Simulation summary

| compound | case | theory | remark | result |
|---|---|---|---|---|
| gas-phase oxidative addition RhCp(CO) + H2O → RhHCp(OH)(CO) | - | ωB97M-V//ωB97X-D3(BJ) | this method missed its lab check on transition metals' reaction enthalpies | reaction enthalpy at 298 K -39.0 kJ/mol; Gibbs energy of reaction at 100 °C and 1 bar 17.7 kJ/mol; Gibbs energy of reaction at 200 °C and 1 bar 33.0 kJ/mol; Gibbs energy of reaction at 300 °C and 1 bar 48.1 kJ/mol; Gibbs energy of reaction at 400 °C and 1 bar 63.1 kJ/mol |
| gas-phase reaction Al(N(CH3)2)2(dmap) → Al(N(CH3)2)2 + dmap | dmap: 1-dimethylamino-2-propoxide | ωB97M-V//PBE0-D3(BJ) | not checked against measurements | reaction enthalpy at 298 K 581.1 kJ/mol |
| gas-phase reaction AlMe2(nBu) → AlHMe2 + C4H8 | C4H8: 1-butene | PBE0-D3(BJ) | not checked against measurements | reaction enthalpy at 298 K 129.1 kJ/mol; reaction entropy at 298 K and 1 bar 173 J/(mol K) |
| gas-phase reaction CH3CHCHCCH → CH2CCHCCH + H2 | - | ωB97M-V//PBE0-D3(BJ) | not checked against measurements | reaction enthalpy at 298 K 183.3 kJ/mol |
| gas-phase reaction Rh(CH2CHCHCH2)Cp → RhCp + CH2CHCHCH2 | - | rev-vdW-DF2//PBE0-D3(BJ) | not checked against measurements | reaction enthalpy at 298 K 348.2 kJ/mol |
| gas-phase reaction CH3C(CH2)NC(CH3)NCCH2 → CH3C(CH2)NCCH3 + CH2CN | - | CCSD(T)//PBE0-D3(BJ) | not checked against measurements | reaction enthalpy at 298 K 228.3 kJ/mol |
| the gas-phase ligand exchange TaF5 + BCl3 → TaClF4 + BCl2F | - | CCSD(T)//ωB97X-D3(BJ) | not checked against measurements | reaction enthalpy at 298 K -28.6 kJ/mol |
| gas-phase abstraction reaction of AlCl3 with SiH3 to give AlCl2 and SiH3Cl | - | r²SCAN-D4//ωB97X-D3(BJ) | - | reaction enthalpy at 298 K 30.6 kJ/mol |
| gas-phase ligand exchange Rh(cod)Cp + AlCl3 → Rh(cod)Cl + AlCpCl2 | cod: 1,5-cyclooctadiene | ωB97M-V//ωB97X-D3(BJ) | not checked against measurements | reaction enthalpy at 298 K 131.1 kJ/mol; Gibbs energy of reaction at 100 °C and 1 bar 119.1 kJ/mol; Gibbs energy of reaction at 200 °C and 1 bar 116.0 kJ/mol; Gibbs energy of reaction at 300 °C and 1 bar 112.8 kJ/mol; Gibbs energy of reaction at 400 °C and 1 bar 109.7 kJ/mol |
| ligand-exchange pathway from Ga(CH3)3 + SiH2Cl2 to GaH(CH3)2 + SiHCl2CH3 in the gas phase | - | r²SCAN-D4//ωB97X-D3(BJ) | not checked against measurements | reaction enthalpy at 298 K -28.2 kJ/mol |
| gas-phase reaction Co(acac)2 → Co(CH3C(O)CHCO)(acac) + CH3 | acac: acetylacetonate | RPBE//PBE0-D3(BJ) | not checked against measurements; a ground state's spin is unsure | reaction enthalpy at 298 K 245.2 kJ/mol |
| gas-phase reaction IrF5 + SiH4 → IrHF4 + SiH3F | - | ωB97M(2)//PBE0-D3(BJ) | not checked against measurements; spin-orbit coupling is treated only roughly; a ground state's spin is unsure | reaction enthalpy at 298 K -272.4 kJ/mol |
| gas-phase reaction Zr(OEt)4 → ZrH(OEt)3 + MeCHO | - | ωB97M(2)//PBE0-D3(BJ) | not checked against measurements | reaction enthalpy at 298 K 228.7 kJ/mol |
| gas-phase reaction Ta(NEtMe)5 + HF → TaF(NEtMe)4 + HNEtMe | - | PBE0-D3(BJ) | not checked against measurements | reaction enthalpy at 298 K -114.7 kJ/mol; reaction entropy at 298 K and 1 bar 65 J/(mol K) |
| gas-phase reaction TaBr5 + H2O → TaBr4(OH) + HBr | - | PBE0-D3(BJ) | not checked against measurements | reaction enthalpy at 298 K 0.6 kJ/mol; reaction entropy at 298 K and 1 bar 13 J/(mol K) |
| gas-phase reaction Al(MeCp)(CH3)2 → Al(MeCp)(CH3) + CH3 | - | ωB97M(2)//PBE0-D3(BJ) | not checked against measurements | reaction enthalpy at 298 K 328.8 kJ/mol |